O2 on N/Ti-terminated TiN(100) by detailed balance with unit sticking on r²SCAN+rVV10//rev-vdW-DF2 (remark: the same calculation in rev-vdW-DF2 missed its lab check on binding energies) → log10 of the desorption rate constant in s⁻¹ at 200 °C -16.6, log10 of the desorption rate constant in s⁻¹ at 300 °C -10.8, log10 of the desorption rate constant in s⁻¹ at 400 °C -6.7
TaF4 adsorbed on the N-terminated (10-11) surface of ε-TaN by detailed balance with unit sticking on optB88-vdW//rev-vdW-DF2 (remark: the same calculation in rev-vdW-DF2 missed its lab check on binding energies) → log10 of the desorption rate constant in s⁻¹ at 200 °C -28.9, log10 of the desorption rate constant in s⁻¹ at 300 °C -20.6, log10 of the desorption rate constant in s⁻¹ at 400 °C -14.9
SiH3OC(CH3)(CHC(CH3)(O)) adsorbed on the Mo(321) surface by detailed balance with unit sticking on rev-vdW-DF2 (remark: this method missed its lab check on binding energies; a lower, chelated state may have been missed; some starts fell apart, so it may be short-lived) → log10 of the desorption rate constant in s⁻¹ at 200 °C -25.3, log10 of the desorption rate constant in s⁻¹ at 300 °C -17.4, log10 of the desorption rate constant in s⁻¹ at 400 °C -11.8
SiO adsorbed on Ni/Si-terminated NiSi(111) by detailed balance with unit sticking on RPBE//rev-vdW-DF2 (remark: the same calculation in rev-vdW-DF2 missed its lab check on binding energies) → log10 of the desorption rate constant in s⁻¹ at 200 °C -10.3, log10 of the desorption rate constant in s⁻¹ at 300 °C -5.5, log10 of the desorption rate constant in s⁻¹ at 400 °C -2.2
C6H6 adsorbed on Rh(111) by detailed balance with unit sticking on RPBE//rev-vdW-DF2 (remark: the same calculation in rev-vdW-DF2 missed its lab check on binding energies; some starts fell apart, so it may be short-lived) → log10 of the desorption rate constant in s⁻¹ at 200 °C 11.2, log10 of the desorption rate constant in s⁻¹ at 300 °C 12.2, log10 of the desorption rate constant in s⁻¹ at 400 °C 13.0
CH3CH2CH3 adsorbed on Al/Sc-terminated Al3Sc(111) by detailed balance with unit sticking on rev-vdW-DF2 (remark: this method missed its lab check on binding energies) → log10 of the desorption rate constant in s⁻¹ at 200 °C 11.5, log10 of the desorption rate constant in s⁻¹ at 300 °C 12.1, log10 of the desorption rate constant in s⁻¹ at 400 °C 12.4
adsorbed RhCl3 on the Si-terminated (011) surface of MnP-type RhSi (axis convention b < a < c) by detailed balance with unit sticking on r²SCAN+rVV10//rev-vdW-DF2 (remark: the same calculation in rev-vdW-DF2 missed its lab check on binding energies; some starts fell apart, so it may be short-lived) → log10 of the desorption rate constant in s⁻¹ at 200 °C -33.8, log10 of the desorption rate constant in s⁻¹ at 300 °C -24.8, log10 of the desorption rate constant in s⁻¹ at 400 °C -18.5
HF adsorbed on Si-terminated Mo5Si3(110) by detailed balance with unit sticking on optB88-vdW//rev-vdW-DF2 (remark: the same calculation in rev-vdW-DF2 missed its lab check on binding energies) → log10 of the desorption rate constant in s⁻¹ at 200 °C 11.6, log10 of the desorption rate constant in s⁻¹ at 300 °C 11.9, log10 of the desorption rate constant in s⁻¹ at 400 °C 12.1
CoAl(110) slab with Al/Co termination carrying adsorbed Al(N(CH3)2)Cl2 by detailed balance with unit sticking on rev-vdW-DF2 (remark: this method missed its lab check on binding energies; some starts fell apart, so it may be short-lived) → log10 of the desorption rate constant in s⁻¹ at 200 °C -5.8, log10 of the desorption rate constant in s⁻¹ at 300 °C -1.7, log10 of the desorption rate constant in s⁻¹ at 400 °C 1.2
NbF5 on Si-terminated NbSi2(10-12) by detailed balance with unit sticking on rev-vdW-DF2 (remark: this method missed its lab check on binding energies) → log10 of the desorption rate constant in s⁻¹ at 200 °C 10.6, log10 of the desorption rate constant in s⁻¹ at 300 °C 11.8, log10 of the desorption rate constant in s⁻¹ at 400 °C 12.6
Al(C2H5)Cl2 on Al/Rh-terminated RhAl(110) by detailed balance with unit sticking on RPBE//rev-vdW-DF2 (remark: the same calculation in rev-vdW-DF2 missed its lab check on binding energies) → log10 of the desorption rate constant in s⁻¹ at 200 °C 9.9, log10 of the desorption rate constant in s⁻¹ at 300 °C 11.2, log10 of the desorption rate constant in s⁻¹ at 400 °C 12.0
SiH2Br2(ads) on Si-terminated WSi2(112), tetragonal phase by detailed balance with unit sticking on rev-vdW-DF2 (remark: this method missed its lab check on binding energies) → log10 of the desorption rate constant in s⁻¹ at 200 °C 12.0, log10 of the desorption rate constant in s⁻¹ at 300 °C 12.6, log10 of the desorption rate constant in s⁻¹ at 400 °C 13.1
CH3CHO adsorbed on Ir(111) by detailed balance with unit sticking on optB88-vdW//rev-vdW-DF2 (remark: the same calculation in rev-vdW-DF2 missed its lab check on binding energies) → log10 of the desorption rate constant in s⁻¹ at 200 °C 9.3, log10 of the desorption rate constant in s⁻¹ at 300 °C 10.8, log10 of the desorption rate constant in s⁻¹ at 400 °C 11.9
Ni(111) with adsorbed CH3C(O)NCH2 by detailed balance with unit sticking on r²SCAN+rVV10//rev-vdW-DF2 (remark: the same calculation in rev-vdW-DF2 missed its lab check on binding energies) → log10 of the desorption rate constant in s⁻¹ at 200 °C -8.5, log10 of the desorption rate constant in s⁻¹ at 300 °C -3.7, log10 of the desorption rate constant in s⁻¹ at 400 °C -0.4
Ti(C6H6)2 adsorbed on Al-terminated γ-TiAl(110) by detailed balance with unit sticking on r²SCAN+rVV10//rev-vdW-DF2 (remark: the same calculation in rev-vdW-DF2 missed its lab check on binding energies; the slab's lower magnetic state isn't used) → log10 of the desorption rate constant in s⁻¹ at 200 °C 9.4, log10 of the desorption rate constant in s⁻¹ at 300 °C 10.6, log10 of the desorption rate constant in s⁻¹ at 400 °C 11.4
Ru(EtCp)2 adsorbed on Ru(0001) by detailed balance with unit sticking on optB88-vdW//rev-vdW-DF2 (remark: the same calculation in rev-vdW-DF2 missed its lab check on binding energies) → log10 of the desorption rate constant in s⁻¹ at 200 °C 2.1, log10 of the desorption rate constant in s⁻¹ at 300 °C 4.8, log10 of the desorption rate constant in s⁻¹ at 400 °C 6.7
MoO2I2 on Si-terminated Mo3Si(110) by detailed balance with unit sticking on RPBE//rev-vdW-DF2 (remark: the same calculation in rev-vdW-DF2 missed its lab check on binding energies) → log10 of the desorption rate constant in s⁻¹ at 200 °C 0.8, log10 of the desorption rate constant in s⁻¹ at 300 °C 3.9, log10 of the desorption rate constant in s⁻¹ at 400 °C 6.1
cyclo[CH(CH3)CH2CH2CH2CH2] adsorbed on Si-terminated PtSi(011) (axes b < a < c) by detailed balance with unit sticking on r²SCAN+rVV10//rev-vdW-DF2 (remark: the same calculation in rev-vdW-DF2 missed its lab check on binding energies) → log10 of the desorption rate constant in s⁻¹ at 200 °C 10.9, log10 of the desorption rate constant in s⁻¹ at 300 °C 11.8, log10 of the desorption rate constant in s⁻¹ at 400 °C 12.4
AlCpCl2 adsorbed on Al/Ni-terminated NiAl(110) by detailed balance with unit sticking on optB88-vdW//rev-vdW-DF2 (remark: the same calculation in rev-vdW-DF2 missed its lab check on binding energies) → log10 of the desorption rate constant in s⁻¹ at 200 °C -1.2, log10 of the desorption rate constant in s⁻¹ at 300 °C 2.0, log10 of the desorption rate constant in s⁻¹ at 400 °C 4.2
Al(N(CH3)2)Cl2 fragment on the aluminum-terminated Al3Ti(110) surface by detailed balance with unit sticking on RPBE//rev-vdW-DF2 (remark: the same calculation in rev-vdW-DF2 missed its lab check on binding energies) → log10 of the desorption rate constant in s⁻¹ at 200 °C 5.3, log10 of the desorption rate constant in s⁻¹ at 300 °C 7.5, log10 of the desorption rate constant in s⁻¹ at 400 °C 9.0
AlH2(iPr-amd) adsorbed on Al-terminated θ-CuAl2(001), iPr-amd: N,N'-diisopropylacetamidinate by detailed balance with unit sticking on rev-vdW-DF2 (remark: this method missed its lab check on binding energies) → log10 of the desorption rate constant in s⁻¹ at 200 °C 2.1, log10 of the desorption rate constant in s⁻¹ at 300 °C 5.5, log10 of the desorption rate constant in s⁻¹ at 400 °C 7.9
Al(CH3)2F on Al-terminated Al3Ta(110) by detailed balance with unit sticking on r²SCAN+rVV10//rev-vdW-DF2 (remark: the same calculation in rev-vdW-DF2 missed its lab check on binding energies) → log10 of the desorption rate constant in s⁻¹ at 200 °C -0.4, log10 of the desorption rate constant in s⁻¹ at 300 °C 2.8, log10 of the desorption rate constant in s⁻¹ at 400 °C 5.1
SiI3CH3 on Si-terminated TaSi2(10-12) by detailed balance with unit sticking on rev-vdW-DF2 (remark: this method missed its lab check on binding energies) → log10 of the desorption rate constant in s⁻¹ at 200 °C 10.9, log10 of the desorption rate constant in s⁻¹ at 300 °C 11.9, log10 of the desorption rate constant in s⁻¹ at 400 °C 12.6
CH3* on the Ni-terminated δ-Ni2Si(100) surface (axes b < a < c) by detailed balance with unit sticking on r²SCAN+rVV10//rev-vdW-DF2 (remark: the same calculation in rev-vdW-DF2 missed its lab check on binding energies) → log10 of the desorption rate constant in s⁻¹ at 200 °C -5.1, log10 of the desorption rate constant in s⁻¹ at 300 °C -1.3, log10 of the desorption rate constant in s⁻¹ at 400 °C 1.3
CH3OH on Si-terminated CoSi2(111) by detailed balance with unit sticking on rev-vdW-DF2 (remark: this method missed its lab check on binding energies) → log10 of the desorption rate constant in s⁻¹ at 200 °C 10.8, log10 of the desorption rate constant in s⁻¹ at 300 °C 11.7, log10 of the desorption rate constant in s⁻¹ at 400 °C 12.2
HCHO(ads) on Si-terminated MoSi2(112), tetragonal phase by detailed balance with unit sticking on RPBE//rev-vdW-DF2 (remark: the same calculation in rev-vdW-DF2 missed its lab check on binding energies) → log10 of the desorption rate constant in s⁻¹ at 200 °C 5.7, log10 of the desorption rate constant in s⁻¹ at 300 °C 7.7, log10 of the desorption rate constant in s⁻¹ at 400 °C 9.1
Ru(chd)(CO)3 adsorbed on Ru/Si-terminated CsCl-type RuSi(110), chd: 1,3-cyclohexadiene by detailed balance with unit sticking on rev-vdW-DF2 (remark: this method missed its lab check on binding energies) → log10 of the desorption rate constant in s⁻¹ at 200 °C 11.1, log10 of the desorption rate constant in s⁻¹ at 300 °C 12.2, log10 of the desorption rate constant in s⁻¹ at 400 °C 13.0
HF on Si/Ti-terminated Ti5Si3(0001) by detailed balance with unit sticking on rev-vdW-DF2 (remark: this method missed its lab check on binding energies; the program warned about an electronic state) → log10 of the desorption rate constant in s⁻¹ at 200 °C 9.1, log10 of the desorption rate constant in s⁻¹ at 300 °C 10.0, log10 of the desorption rate constant in s⁻¹ at 400 °C 10.7
AlHI2 adsorbed on Al-terminated RuAl(100) by detailed balance with unit sticking on r²SCAN+rVV10//rev-vdW-DF2 (remark: the same calculation in rev-vdW-DF2 missed its lab check on binding energies) → log10 of the desorption rate constant in s⁻¹ at 200 °C -13.3, log10 of the desorption rate constant in s⁻¹ at 300 °C -7.9, log10 of the desorption rate constant in s⁻¹ at 400 °C -4.1
Si-terminated C54-TiSi2(111) surface with adsorbed cyclo[CH2CH2CH2CHCH] by detailed balance with unit sticking on rev-vdW-DF2 (remark: this method missed its lab check on binding energies) → log10 of the desorption rate constant in s⁻¹ at 200 °C 10.3, log10 of the desorption rate constant in s⁻¹ at 300 °C 11.6, log10 of the desorption rate constant in s⁻¹ at 400 °C 12.5
ZrBr4 adsorbed on Si-terminated ZrSi2(021) (axes c < a < b) by detailed balance with unit sticking on r²SCAN+rVV10//rev-vdW-DF2 (remark: the same calculation in rev-vdW-DF2 missed its lab check on binding energies) → log10 of the desorption rate constant in s⁻¹ at 200 °C 0.0, log10 of the desorption rate constant in s⁻¹ at 300 °C 3.0, log10 of the desorption rate constant in s⁻¹ at 400 °C 5.1
Co(0001) with adsorbed SiH2(CH3)2 by detailed balance with unit sticking on optB88-vdW//rev-vdW-DF2 (remark: the same calculation in rev-vdW-DF2 missed its lab check on binding energies; some starts fell apart, so it may be short-lived) → log10 of the desorption rate constant in s⁻¹ at 200 °C 11.3, log10 of the desorption rate constant in s⁻¹ at 300 °C 11.8, log10 of the desorption rate constant in s⁻¹ at 400 °C 12.2